Computed values

one-shot HSE06 on r2SCAN+rVV10 orbitals and geometries predicts that a free-standing (10-10) film of 5 cation layers cut from hexagonal (P-3m1) La2O3 (Miller indices referred to a 3.9 × 3.9 × 6.1 Å cell, clean surface) (remark: not checked against measurements; the k-mesh can miss a band edge) has an ionisation energy on the higher-vacuum-level side of 5.67 eV, an ionisation energy I measured to the lower of the slab's two vacuum levels of 5.64 eV, an electron affinity referenced to the higher of the slab's two vacuum levels of 1.41 eV, an electron affinity χ at the face with the lower vacuum level of 1.38 eV and a calculated electronic band gap (counting any surface states) of 4.3 eV.